Calculated properties

Formula	System	Method	Remark	Result
single Ni atom adsorbed on free-standing puckered GeSe monolayer	-	HSE06 hybrid DFT	the same atoms are lower as another defect; such sites, shapes and spins missed their lab check	distance from the Ni atom to its nearest neighbour, Se (charge -1) 2.32 Å; Bader charge of the Ni atom (charge -1) 0.07 e; net spin moment (charge -2) 0.0 μB; distance from the Ni atom to its nearest neighbour, Se (charge -2) 2.26 Å; Bader charge of the Ni atom (charge -2) -0.31 e
AlI$_3$ adsorbed on the Al/Sc-terminated (111) surface of Al$_3$Sc at an acetylacetonate precoverage of 2.5 nm⁻²	2.03 nm² cell, acac: acetylacetonate	rev-vdW-DF2	the layer rearranges into a higher form than its reference, and a lower one may exist; an adsorbed state may be short-lived	shortest bond from adsorbate Al to surface Al 2.62 Å; shortest bond from adsorbate I to surface Sc 3.07 Å; longest Al-I bond length within the adsorbate 2.84 Å